Calculations on a C atom (in CH3; bonded to 3 H, and to Ga of the surface) of reacted GaMe3 (split into C2H6Ga (on O) and CH3 (on Ga)) on bare β-Ga2O3(010) (coverage 0.73 per nm²) with r2SCAN+rVV10 (remark: the surface is metastable, as it has a lower form; other products may be lower) yield a length of the C–H bond of 1.09 Å, a carbon–gallium bond distance to the surface of 1.95 Å and a height above the topmost non-hydrogen atom of the adsorbate-free surface of 1.8 Å.
With r2SCAN+rVV10, we obtain for a C atom (bonded to 3 H and N; one of 3 alike) of intact adsorbed NMe3 on bare (010) surface of NiSi (space group Pnma, b < a and b < c) (θ = 0.89 nm⁻²) (remark: the thin slab distorts; the surface is metastable, as it has a lower form) a length of the C–H bond of 1.09 Å, a length of the C–N bond of 1.48 Å and a height above the topmost non-hydrogen atom of the adsorbate-free surface of 2.4 Å.
Calculations on a C atom (bonded to 3 H and C) of intact adsorbed EtCOOH on hydroxylated m-ZrO2(-111) slab with 4.5 bridge-bonded OH per nm² of surface (θ = 0.75 nm⁻²) with r2SCAN+rVV10 (remark: at best metastable, as a reacted form is lower; a bond of the surface opens) yield a length of the C–H bond of 1.09 Å, a bond length d(C-C) of 1.52 Å and a height above the topmost non-hydrogen atom of the adsorbate-free surface of 2.8 Å.
Calculations on a C atom (bonded to H and 2 C; C-C 1.39 Å) of intact adsorbed pyridine on Al2O3 (amorphous, bare surface) (θ = 0.90 nm⁻²) with r2SCAN+rVV10 (remark: one small patch, and a learned potential made the glass; a bond of the surface opens) yield a length of the C–H bond of 1.08 Å and a height above the topmost non-hydrogen atom of the adsorbate-free surface of 2.9 Å.
Calculations on a C atom (bonded to 2 H and 2 C; C-C 1.50 to 1.52 Å) of intact adsorbed Ru(EtCp)2 on bare β-Si3N4(0001) (coverage 0.67 per nm²) with r2SCAN+rVV10 (remark: the surface is metastable, as it has a lower form; partly dissociated, with a bond stretched by over 18%) yield a length of the C–H bond of 1.09 Å and a height above the topmost non-hydrogen atom of the adsorbate-free surface of 4.5 Å.
Calculations on a C atom (bonded to H, O and 2 C) of intact adsorbed GaMe2(OiPr) on α-cristobalite SiO2 (101) with silanol number αOH = 4.9 nm⁻² (single silanols) (θ = 0.61 nm⁻²) with r2SCAN+rVV10 yield a length of the C–H bond of 1.10 Å, a length of the C–O bond of 1.45 Å, a bond length d(C-C) of 1.52 Å and a height above the topmost non-hydrogen atom of the adsorbate-free surface of 2.6 Å.
With r2SCAN+rVV10, we obtain for a C atom (in C4H12NSi; bonded to 3 H and C; one of 2 alike) of the adsorbed product of the step O-H* + SiH2(NEt2)2 → O-SiH2(NEt2)* + HNEt2 on germanium (100) surface (2×1) whose dimers each carry one hydrogen atom and one OH group, with all the groups on the same side of the row (θ = 0.78 nm⁻²) (remark: the product may have lower forms) a length of the C–H bond of 1.09 Å, a bond length d(C-C) of 1.52 Å and a height above the topmost non-hydrogen atom of the adsorbate-free surface of 2.5 Å.
With r2SCAN+rVV10, we obtain for a C atom (in C3H8N; bonded to 3 H and C) of reacted Ti(NEtMe)4 (split into C9H24N3Ti (on Si and Ti) and C3H8N (on Ti)) on bare C54-phase TiSi2(001) (θ = 0.64 nm⁻²) (remark: the thin slab distorts; the surface is metastable, as it has a lower form; other products may be lower) a length of the C–H bond of 1.09 Å, a bond length d(C-C) of 1.53 Å and a height above the topmost non-hydrogen atom of the adsorbate-free surface of 3.4 Å.
Calculations on a C atom (bonded to H and 2 C, and to Ti of the surface; one of 2 alike) of intact adsorbed MgCp2 on bare anatase TiO2(101) (coverage 0.86 per nm²) with r2SCAN+rVV10 (remark: partly dissociated, with a bond stretched by over 18%) yield a length of the C–H bond of 1.08 Å, a shortest C–C bond length of 1.42 Å, a d_max(C–C) of 1.44 Å, a carbon–titanium bond distance to the surface of 2.49 Å and a height above the topmost non-hydrogen atom of the adsorbate-free surface of 1.8 Å.
Calculations on a C atom (bonded to 3 H and C; one of 4 alike) of intact adsorbed SiH3(NiPr2) on bare W(110) (coverage 0.88 per nm²) with r2SCAN+rVV10 (remark: partly dissociated, with a bond stretched by over 18%; at best metastable, as a reacted form is lower) yield a length of the C–H bond of 1.09 Å, a bond length d(C-C) of 1.53 Å and a height above the topmost non-hydrogen atom of the adsorbate-free surface of 5.0 Å.
With r2SCAN+rVV10, we obtain for a C atom (in C8H20N2OTa; bonded to 3 H and C; C-C 1.52 Å; one of 2 alike) of the adsorbed product of the step O-Ta(NtBu)(NEt2)2* + H2O → O-Ta(NtBu)(NEt2)(OH)* + HNEt2 (earlier: Ta(NtBu)(NEt2)3 binds at O-H and loses NEt2 as HNEt2) on hydroxylated m-HfO2(-111) with terminal and bridging OH coverages of 2.3 and 2.3 nm⁻² (θ = 0.76 nm⁻²) (remark: the product may have lower forms) a length of the C–H bond of 1.09 Å and a height above the topmost non-hydrogen atom of the adsorbate-free surface of 3.1 Å.